compound; method; remark; V_Cu migration barrier along [1-10] [eV]; V_Cu migration barrier along [22-1] [eV]; self-interstitial migration barrier along [1-10] (Cu) [eV]; self-interstitial migration barrier along [22-1] (Cu) [eV]
Cu self-diffusion along the Σ9 (114)[1-10] symmetric tilt grain boundary in fcc Cu; r2SCAN; this method missed its lab check; 0.28; 0.60; 0.34; 0.48